With r2SCAN+rVV10, we obtain for (010)-oriented α-MoO₃ with 3.1 HBr/nm² adsorbed on a previously adsorbate-free surface (in-plane supercell area: 1.29 nm2) (remark: a rebuilt layer, which a real surface needn't reach; from a provisional projection; the slab may be too thin) a mean Br-Mo ICOHP (added Br bonded to 1 Mo, with at least one of those over 0.6 Å above it) of -3.30 eV and a mean Br-Mo bond order ICOBI (added Br bonded to 1 Mo, with at least one of those over 0.6 Å above it) of 0.73.